At the HSEsol level, HoAgTe2 in P-421m shows a total (electronic + ionic) dielectric constant of 16.6. According to r²SCAN with spin-orbit coupling, In2GeS in I-42d has an overall proportion of VBM spin polarization along one axis from r2SCAN of 50 %, a CBM spin splitting (r2SCAN) of 0.000 meV, a linear spin-splitting coefficient at the conduction band minimum (r2SCAN) of 0.32 eV Å, a r2SCAN Rashba fraction of the CBM spin texture of 0.00 %, a fraction of the CBM spin texture along a single axis (r2SCAN) of 50 % and an overall proportion of CBM spin polarization along one axis from r2SCAN of 50 %. At the r²SCAN+rVV10, from the Fermi surface level, Pd4AuIn3 in P4/mmm shows a directionally averaged Drude plasma energy of 6.65 eV. According to r²SCAN+rVV10, harmonic, CdBe4Te5 in I-4m2 has a r2SCAN wavenumber of the lowest Γ-point optical phonon (negative when imaginary) of 40 1/cm, a highest q = 0 phonon frequency from the analytic part of the r2SCAN dynamical matrix of 518 1/cm, an ω_min at cell-doubling q-points (r2SCAN, negative if imaginary) of 24 1/cm, an ω_max (r2SCAN) of 518 1/cm, an average phonon frequency (r2SCAN) of 240 1/cm and an upper edge divided by lower edge of the lowest-frequency gap in the r2SCAN phonon spectrum (set to 1 without a gap) of 1.12. According to r²SCAN, the (100) surface of BiIrTe in P213 has a surface energy of 0.89 J m-2. According to r²SCAN, ScOs3B2 in P6/mmm has a volume of 12.8 Å³ per atom. According to r²SCAN, a (10-11) slab of Zr2Fe3Si in P63/mmc has a vacuum work function of 3.43 eV. According to HSE06, PbPtSe in P213 has a calculated min. direct gap of 0.38 eV. At the r²SCAN level, a (1 1 0) slab of CuAgZn2 in Fm-3m shows a vacuum work function of 4.72 eV. At the r²SCAN level, Mn2AlC in P63/mmc shows an elastic shear modulus of 111 GPa and a Young's modulus (Y) of 272 GPa. According to the bands' velocities (r²SCAN, with PBEsol's spin-orbit correction), Sc4GeTe3 in R3m (spin-orbit: if heavy) has a Drude plasma frequency from r2SCAN, SOC-corrected where applicable of 2.72 eV. At the r²SCAN level, Ti3SnO8 in P2 shows a ρ of 4.98 g/cm³, an energy relative to competing phases of 26 meV atom⁻¹ and an E_coh of 6.27 eV/atom. At the r²SCAN+U linear response, Monte Carlo level, GdVO4 in I41/amd (transition: Néel) shows an AFM transition temperature T_N from linear-response Jij of 2.0 K. In experiments on it, the Néel temperature is 2.5 K (zircon, magnetic measurements). According to r²SCAN+rVV10, chalcopyrite LiInTe2 has a total magnetic moment per atom of 0.00 μB per atom. According to HSE06, Cu2CdSnTe2S2 in C2 has a calculated min. direct gap of 0.97 eV, a calculated Eg (with SOC) of 0.85 eV, a ρ of 5.48 g/cm³ and an energy relative to competing phases of 26 meV atom⁻¹. At the r²SCAN level, Fe7Co2 in P-3m1 shows a ρ of 8.22 g/cm³, an energy relative to competing phases of 11 meV atom⁻¹, an E_coh of 4.78 eV/atom and a DOS(EF) of 0.33 per eV per atom. According to r²SCAN, Ag2MgSiSe3S in Cm has a lattice thermal conductivity along the a axis at 300 K from the Boltzmann transport equation with r2SCAN of 0.87 W m-1 K-1, a r2SCAN lattice thermal conductivity κL in the b direction at 300 K from the phonon Boltzmann equation of 0.68 W m-1 K-1, a κL,c(300 K) from DFT (r2SCAN) + phonon BTE of 0.69 W m-1 K-1, a phonon mean free path at 50% cumulative lattice thermal conductivity at 300 K (BTE, r2SCAN) of 7.3 nm, a r2SCAN-BTE orientationally averaged lattice thermal conductivity at 300 K in the isotopically pure limit of 0.73 W m-1 K-1 and a four-phonon contribution to the total scattering rate of heat-carrying phonons at 300 K (BTE, r2SCAN) of 24.9 %. According to r²SCAN with the gap of HSE06, with independent particles, SrZnOTe in Cmcm has a n_max at 532 nm of 2.83. According to HSE06, of the electrons alone, at long wavelengths, MgTeO4 in P2/c has a linear birefringence of 0.145 and a refractive index n of 1.846. According to HSE06+D3, NdBiO2Br2 in P4/nmm (temperature: 300) has a lattice thermal conductivity along the most conductive direction at 300 K from the Boltzmann transport equation with HSE06 of 3.93 W m-1 K-1, a κL,avg (300 K, isotopically pure, BTE, HSE06) of 2.85 W m-1 K-1, a τ_4ph⁻¹/τ_tot⁻¹ for heat-carrying phonons at T = 300 K (HSE06, Boltzmann equation) of 13.2 % and a MFP below which phonons contribute 50% of κ_lat at 300 K (HSE06, BTE) of 13.2 nm. According to r²SCANh, Pb4SnTe5 in R-3m has a calculated min. direct gap of 1.13 eV, a ρ of 7.69 g/cm³ and an energy relative to competing phases of 3 meV atom⁻¹. As measured, Pb0.8Sn0.2Te (alloy, Fm-3m) has a band gap of 0.21 eV (300 K, p-type, near-surface region, from extrapolation of capacitance curve, electrolyte capacitance-voltage). At the HSE06 level, Ag2HgGeSe2S2 in Pmn21 shows a calculated min. direct gap of 1.04 eV and a ρ of 5.88 g/cm³. According to r²SCAN, Pr2Zn7Al in P-4m2 (remark: 4f moments left out) has a total magnetic moment per atom of 0.00 μB per atom. According to rev-vdW-DF2, CaGa2H2 in P-3m1 has a ρ of 4.25 g/cm³, an energy relative to competing phases of 2 meV atom⁻¹ and a DOS(EF) of 0.05 per eV per atom.